Computed values

fcc Ir, Co_Ir defect, 1 in 27; DFT (PBEsol) (remark: doubtful); total spin moment m_s of the cell: 1.224 μB; maximum site-projected spin moment: 0.791 μB
GaRhO4(100) slab [I4_1md, No. 109], 9.5 Å film; DFT (PBEsol); computed E_g: 0.00 eV
Au5Ca [P6/mmm, No. 191], Ni_Au defect (8-fold site), 1 in 30; hybrid DFT (HSE06); near-Fermi-level density of states (DOS, window half-width ≈ 0.4 eV): 0.284 states/eV per atom
NiIr3(110) slab [P4/mmm, No. 123], 3.8 Å film; DFT (PBEsol); surface formation energy: 3.18 J/m^2
AgCuP2Se2 [Pmc2_1, No. 26]; DFT (r2SCAN); mass density: 5.147 g/cc; average nearest-neighbor distance: 2.266 Å; cell parameter a: 3.690 Å; b-axis lattice constant: 5.745 Å; lattice parameter c: 11.91 Å; mean separation ⟨d⟩ between copper and its 4 closest neighbors: 2.389 Å
YAlN2 [Pna21], (010) surface, 3.5 Å film; mTASK; ionization potential (IP): 3.14 eV
CdI2-type SnSe2, Te_Se defect, 1 in 18; PET-OMat-S+D3(BJ) (machine-learned potential); substitutional energy: 0.47 eV
CrI3 [P-31m, No. 162], V_Cr^{0} defect, 24-atom cell; MS1; computed widest DOS gap near the Fermi level E_F: 1.101 eV; computed gap between the highest occupied and lowest unoccupied levels: 0.000 eV [experiment: undoped CrI3 (phase not stated): band gap = 1.2 eV (bulk, approximate)]
Ga3Pd2RhMg3 [P-62m, No. 189], Li_Mg defect, 1 in 9; hybrid DFT (HSE06); substitutional energy: 0.21 eV
chalcopyrite InAgSe2(110) slab, 6.4 Å film; SCAN; computed E_g (direct): 1.684 eV [experiment: bulk InAgSe2 (chalcopyrite, I-42d): band gap = 1.24 eV (direct)]
ZnMg7 [P-6m2, No. 187], Zn_Mg^{0} defect (site 1 of 3), 48-atom cell; SCAN+rVV10 (remark: doubtful); near-Fermi-level density of states (DOS, window half-width ≈ 0.4 eV): 0.316 states/eV per atom
Sc2GeTe [R-3m, No. 166], As_Te defect, 1 in 7; DFT (PBEsol); substitutional energy: 0.34 eV